Calculated properties

Within DFT (r2SCAN), Ba2 Sn7 in R-3m is found to have a width of hyperbolic range of 0.00 eV and a mean interband ε2 from 800 to 2500 nm of 67.
Ag1 F1 O2 Te1 in P21/m was studied in r2SCAN+rVV10, where its electron density of states mass equals 0.66 m_e, its effective density of conduction states at 300 K equals 1.3e+19 per cm³, its distance to the next conduction band equals 2.14 eV, its hole mass equals 4.9 m_e, its hole density of states mass equals 7.3 m_e and its effective density of valence states at 300 K equals 5e+20 per cm³.